Crystal; System; Functional; Remark; Molecular adsorption energy (negative if bound) [eV]
disordered RuO2 layer on Ru(0001), with 3.8 OH per nm² (a model of ruthenium's native oxide); tetrakis(dimethylamido)hafnium adsorbed, supercell area of 1.57 nm²; rev-vdW-DF2//r²SCAN+rVV10; "not checked against measurements; a structure isn't fully relaxed; includes a change of the surface's moments; includes a rearrangement of the surface; its electronic state is in doubt; one patch of a glass that a learned potential made"; -3.02
amorphous SiO2 with 4.1×10¹⁴ OH/cm²; "(cyclopentadienyl)tris(dimethylamido)hafnium adsorbed on a full inhibitor layer of 2,2,6,6-tetramethyl-3,5-heptanedione (enol) (bound by Hthd + OH* → C11H19O2* + H2O; 1.4 per nm²), less one molecule per cell,, supercell area of 1.45 nm²"; optB88-vdW//r²SCAN+rVV10; "not checked against measurements; one patch of a glass that a learned potential made; the slab has a lower form"; -1.33
pristine Cu(111); Co(CO)3(NO) adsorbed, supercell area of 0.88 nm²; rev-vdW-DF2//r²SCAN+rVV10; this method missed its lab check on desorption; -0.48
amorphous Al2O3 with 7.2×10¹⁴ OH/cm²; "tricarbonyl(cycloheptatriene)molybdenum adsorbed on a full inhibitor layer of aniline (bound by aniline + OH* → C6H6N* + H2O; 4.5 per nm²), less one molecule per cell,, supercell area of 1.11 nm²"; optB88-vdW//r²SCAN+rVV10; "not checked against measurements; one patch of a glass that a learned potential made; the slab has a lower form"; -0.86
OH-terminated a-WO3 (4.1 OH/nm²) as a model for tungsten native oxide; "MoCl5 adsorbed on a full inhibitor layer of butylphosphonic acid (bound by BuPO3H2 + OH* → PC4H10O3* + H2O; 1.4 per nm²), supercell area of 1.46 nm²"; rev-vdW-DF2//r²SCAN+rVV10; "not checked against measurements; one patch of a glass that a learned potential made"; -0.72
bare Co(0001); H2 adsorbed, 0.84 nm² cell; r²SCAN+rVV10; -; -0.34
clean TiN (100) facet; "H2O adsorbed on a full inhibitor layer of 3-hexyne (bound by hexyne → C6H9* + ½ H2; 2.8 per nm²), supercell area of 1.78 nm²"; r²SCAN+rVV10; this method missed its lab check on layers' densities and losses; -1.18
amorphous HfO2 with 6.7×10¹⁴ OH/cm²; "tetrakis(ethylmethylamido)hafnium adsorbed on a full inhibitor layer of butylphosphonic acid (bound by BuPO3H2 + OH* → PC4H10O3* + H2O; 3.3 per nm²), less one molecule per cell,, supercell area of 1.19 nm²"; HSE06-D3(BJ)//r²SCAN+rVV10; "not checked against measurements; one patch of a glass that a learned potential made"; -1.42
pristine Mo(110); 3-hexyne adsorbed, supercell area of 1.12 nm²; optB88-vdW//r²SCAN+rVV10; not checked against measurements; -4.00
pristine W(110); "SiH2I2 adsorbed on a full inhibitor layer of (dimethylamino)trimethylsilane (bound by SiMe3(NMe2) → SiC5H14N* + ½ H2; 2.0 per nm²), supercell area of 1.48 nm²"; rev-vdW-DF2//r²SCAN+rVV10; not checked against measurements; -0.39
a-Si3N4 with an areal density of 4.3 per nm² for NH2 and 4.3 per nm² for NH; CF3C2H4SH adsorbed, supercell area of 1.16 nm²; r²SCAN+rVV10; "not checked against measurements; one patch of a glass that a learned potential made; the slab has a lower form"; -0.79
pristine Ru(0001); "H2O adsorbed on a full inhibitor layer of acetic acid (bound by AcOH → C2H3O2* + ½ H2; 7.6 per nm²), supercell area of 1.57 nm²"; optB88-vdW//r²SCAN+rVV10; "r2SCAN+rVV10 missed its lab check on layers' densities and losses; includes a rearrangement of the surface"; -0.43